When a Cl atom (bonded to B; accepting 2 H bonds from O) of intact adsorbed BCl3 on β-Si$_3$N$_4$(0001) (6.0 OH/nm², 6.0 NH/nm²) (coverage 0.67 per nm²) is calculated with r2SCAN+rVV10 (remark: the surface is metastable, as it has a lower form; a bond of the surface opens), the r(Cl-B) is 1.99 Å, the shortest d(H···A) of the accepted O–H···A hydrogen bonds is 2.15 Å and the height above the topmost non-hydrogen atom of the adsorbate-free surface is 1.6 Å.